With r2SCAN, we obtain for a (11-20) film of Y4PdCu2Zn (~7 Å slab cut parallel to {110} of the cubic parent structure, with Au occupying the outermost Cu sites) a theoretical band gap of 0.0 eV.